First-principles data

## Ba4SbTe2Cl (I4/mmm)
PBEsol results
volume: 40 Å³ per atom

## Be2Zn3S3Se2 (R3m), neutral missing zinc atom (next to 3 S and 1 Se), 70-atom cell
BEEF-vdW results
remark: doubtful: the moment doesn't fit the electron count, so bands are partly filled on this k-mesh
net spin moment of the cell: 1.001 μB
largest spin moment on one atom: 0.079 μB

## Sc-Zn-Al compound Sc4Zn3Al (R-3m), (11-20) surface, 11.7 Å film
vdW-DF-C09 results
density of states within about 0.2 eV of the Fermi level: 1.046 states/eV per atom

## Pd-Ag compound PdAg (P-6m2), (11-20) surface, 7.0 Å film
BLYP results
remark: doubtful: it includes the strain energy of another functional's geometry
surface energy: 0.7 J/m²

## Ca-Mg-Zn compound Ca3Mg7Zn2 (C2/m), neutral hydrogen at an interstitial site, 36-atom cell
PBEsol results
largest shift of a host atom: 0.449 Å

## Ta-Cr-Mo compound Ta4Cr7Mo (Cmm2), close pair
r2SCAN results
density of states within about 0.4 eV of the Fermi level: 0.950 states/eV per atom
interaction energy of the pair (negative for attraction): -0.017 eV

## PbCN2 (Pnma), sheet, 2 layers
HSE12s results
electron affinity: 2.3 eV

## La-Rh-Ag-In compound La3RhAg2In3 (P31m), neutral missing lanthanum atom, 27-atom cell, from the pure elements
SOGGA results
remark: doubtful: it includes the strain energy of another functional's geometry
formation energy: 3.1 eV

## Au-Ag compound AuAg2 (Immm)
PBEsol+D3 results
density of states within about 0.2 eV of the Fermi level: 0.265 states/eV per atom
mean Fermi velocity: 11.79 10⁵ m/s

## SrGeOSe2 (P212121), (100) surface, 9.3 Å film
HSE06 results
electron affinity: 3.2 eV

## scandium gallium silicide (Sc4Ga3Si) (Pmm2), neutral missing silicon atom, 32-atom cell
HSE06 results
density of states within about 0.4 eV of the Fermi level: 0.604 states/eV per atom

## Ca2AgAl7 (C222), Sn substituting for Al (site 4 of 5), 1 in 21
r2SCAN results
remark: doubtful: it includes the strain energy of another functional's geometry
substitution energy: 0.1 eV